At the rSCAN level, tetragonal Ac₄Cd₄AsP₃O₄ (I4mm, #107) (remark: doubtful: it includes the strain energy of another functional's geometry) shows a formation energy referenced to the P4/nmm phases of AcCdPO and AcCdAsO of 1.020 meV/atom.